Calculated properties

The (001) surface of SrSnF6 (space group Fm-3m) (4.4 Å film) was studied in HSE06, where its ionization potential equals 10.29 eV.
Within HSE06, a MgPb2SSe2(11-20) slab (space group P3m1, #156) (8.2 Å thick layer) is found to have an ionization potential of 5.35 eV.
Within PBEsol, a Pb4GeTe5(110) slab (space group I4, #79) (7.1 Å thick layer) is found to have an ionization potential of 4.59 eV.
Within HISS, a two-dimensional (2D) nanosheet of BiSeBr (remark: doubtful) is found to have an ionization potential of 7.00 eV.
The (010) surface of BaNiGe (space group Pnma) (4.2 Å film) was studied in HSE06, where its ionization potential equals 2.68 eV.
Within r2SCAN, a ZrPbO4(100) slab (space group I41md, #109) (10.4 Å thick layer) is found to have an ionization potential of 7.34 eV.
Within HSE06, a thin film exposing the (100) face of BaGaAlTe4 (thickness: approx. 8 Å, indexing: ordered cell) is found to have an ionization potential of 5.89 eV.
Within WC, an AlNbO4(110) slab (space group C2/c, #15) (8.6 Å thick layer) is found to have an ionization potential of 6.37 eV.
Within LDA, P substituting for Se (site 2 of 5) in a sheet of W2Mo3Se10 (1 in 20) is found to have an ionization potential of 5.55 eV.
Within PBEsol, a CsZnBr3(001) slab (space group C2/m, #12) (5.8 Å thick layer) is found to have an ionization potential of 6.36 eV.
Within PBEsol, an ordered AgCl0.5Br0.5(100) slab (space group Fmm2, #42) (11.2 Å thick layer) is found to have an ionization potential of 6.09 eV.
The (100) surface of Sc2InN3 (space group P4/nmm) (9.6 Å film) was studied in vdW-DF2, where its ionization potential equals 3.69 eV.